{"formula": "SiO2", "sg": "#43", "xc": "r2SCAN0", "formation enthalpy [eV atom⁻¹]": -3.09, "experiment": "SiO2 (phase not stated): formation enthalpy = -910.9 kJ/mol, or -3.147 eV/atom (298 K)"}
{"formula": "BaAgF4", "sg": "#140", "xc": "r2SCAN+rVV10", "bulk modulus [GPa]": 58}
{"formula": "TaO(BO3)", "sg": "#51", "xc": "r2SCAN, harmonic", "r2SCAN wavenumber of the lowest Γ-point optical phonon (negative when imaginary) [1/cm]": 51, "highest Γ-point phonon frequency without LO-TO splitting (r2SCAN) [1/cm]": 1435, "ω_min at cell-doubling q-points (r2SCAN, negative if imaginary) [1/cm]": 15, "r2SCAN most negative phonon frequency (0 if no imaginary modes) [1/cm]": 0, "highest phonon frequency calculated with r2SCAN [1/cm]": 1644, "mean vibrational frequency from the r²SCAN functional [1/cm]": 517}
{"formula": "NbSeCl", "sg": "#164", "xc": "vdW-DF-cx", "computed difference between the minimum direct gap and the fundamental band gap of the freestanding monolayer [eV]": 0.33, "IP of the freestanding monolayer [eV]": 4.87, "vacuum level difference across the freestanding monolayer [eV]": 1.16, "computed bandgap difference ΔE_g (isolated layer minus bulk crystal) [eV]": 1.27, "net magnetic moment per unit area of a freestanding monolayer [μB per nm²]": 0}